Computed values

[DFT-PBEsol] PdAuZn [Cm]: formation energy = -0.4 eV/atom
[DFT-r2SCAN] Y4C2SSe [P-6m2]: formation energy = -1.5 eV/atom
[MACE-MPA-0 (machine-learned potential)] EuSrSb2As2 [Pm]: formation energy = -0.8 eV/atom
[mBEEF] KNaLi2Be4SbP3 [Cm] (remark: doubtful: it includes the strain energy of another functional's geometry): formation energy = -0.5 eV/atom
[DFT-PBEsol] Ga5PAs4 [Imm2]: formation energy = -0.3 eV/atom
[DFT-PBEsol] Pt2Si3Ge [Pm]: formation energy = -0.5 eV/atom
[LAK] K4Na4SOSe2 [I4mm]: formation energy = -1.3 eV/atom
[MACE-MPA-0 (machine-learned potential)] Cd2MgZn3S6 [P1]: formation energy = -0.8 eV/atom
[TPSS] LaBiFeAlO6 [R3] (remark: not the ground state; doubtful: it includes the strain energy of another functional's geometry): formation energy = -2.3 eV/atom
[SCAN] Sr2ScAlO6 [Fm-3m]: formation energy = -3.0 eV/atom
[DFT (LDA)] Ca4BiSeSI [I-4m2]: formation energy = -1.7 eV/atom
[PET-OMat-S (machine-learned potential)] La3TeS2 [P-3m1]: formation energy = -2.0 eV/atom
[DFT-PBEsol] Ta4TiN5 [P-6m2]: formation energy = -1.4 eV/atom
[PET-MAD-S 1.6+D3(BJ) (machine-learned potential)] NaGaH4 [Cmcm]: formation energy = -0.1 eV/atom
[DFT-HSE06] Rb2NiBr5 [I4mm]: formation energy = -1.3 eV/atom
[optB88-vdW] V5Ga [Cmmm]: formation energy = -0.1 eV/atom
[DFT-r2SCAN] In2Ga3N5 [R3m]: formation energy = -0.3 eV/atom
[DFT-PBEsol] Sc2MoC2 [C2/c]: formation energy = -0.5 eV/atom
[DFT-HSE06] hexagonal zirconium monophosphide [P63/mmc] (remark: doubtful: it includes the strain energy of another functional's geometry): formation energy = -1.6 eV/atom
[PET-OMAD-S (machine-learned potential)] Ga4AlAsP4 [R3m]: formation energy = -0.4 eV/atom
[PET-OMAD-S (machine-learned potential)] MgCdHgS3 [P-4m2]: formation energy = -0.7 eV/atom
[DFT-PBEsol] Y4PdZn2Al [R-3m]: formation energy = -0.5 eV/atom
[MACE-MPA-0 (machine-learned potential)] Ti4GaSi [I422]: formation energy = -0.5 eV/atom
[DFT-r2SCAN] Mn2VAl3 [P4/mmm]: formation energy = -0.3 eV/atom
[DFT-r2SCAN] NbWSi [Pnma]: formation energy = -0.4 eV/atom
[DFT (LDA)] Ba2SrIn3Sn3H3 [R3]: formation energy = -0.5 eV/atom
[DFT (LDA)] BiSb3Te4S2 [Pm]: formation energy = -0.2 eV/atom
[optB88-vdW] Sc2SeS [R3m]: formation energy = -1.9 eV/atom
[PET-OMAD-S (machine-learned potential)] TiCu3 [P4/mmm]: formation energy = 0.0 eV/atom
[DFT-HSE06] β-Y2NCl3: formation energy = -2.3 eV/atom
[PET-OMat-S (machine-learned potential)] SnPb3S8 [R-3]: formation energy = -0.3 eV/atom
[WC] Na2MgZrSe4 [P2/m] (remark: doubtful: it includes the strain energy of another functional's geometry): formation energy = -1.3 eV/atom